First-principles data

A Cl atom (bonded to Hf; one of 4 alike) of intact adsorbed HfCl4 on α-quartz SiO2(0001) with 9.7 geminal silanols per nm² (coverage 0.70 per nm²) was studied in HSE06 ΔSCF on r2SCAN+rVV10 geometries (remark: its lab check passed, but had no case like this), where its chlorine 2p3/2 ionisation energy referred to the adsorbate-free surface's vacuum level after calibration against a single measured line equals 204.20 eV.